Computed values

DFT (r2SCAN) predicts that a Ga dangling bond (backed by two As and one O) with added SH near the interface of Al2O3 on cation-terminated In0.5Ga0.5As(001) (0.4 Å into the In0.5Ga0.5As from interface 1, the upper cation-terminated (001) face of In0.5Ga0.5As against Al2O3) (remark: one site in one model; the site was built around H, so may be tight; a lower structure may be missing; not checked against measurements) has a binding energy (positive if bound) relative to a free SH radical (charge 0 before and after) of 3.14 eV, a binding energy (positive if bound) relative to a free SH radical (Fermi level at the VBM of In0.5Ga0.5As) of 2.58 eV, a binding energy (positive if bound) relative to a free SH radical (Fermi level at mid-gap of In0.5Ga0.5As) of 2.68 eV and a binding energy (positive if bound) relative to a free SH radical (Fermi level at the CBM of In0.5Ga0.5As) of 2.77 eV.